DFT results

When a (111) slab in vacuum with 5 cation layers cleaved from bulk cubic ZrO₂ (space group P4̄3m) (at -4.5% biaxial strain, bare, held to its symmetry) is calculated with r2SCAN+rVV10 (remark: not checked against measurements), the energy of the equally strained crystal that it was cut from relative to the bulk monoclinic (P21/c) phase without strain is 199.1 meV per cation.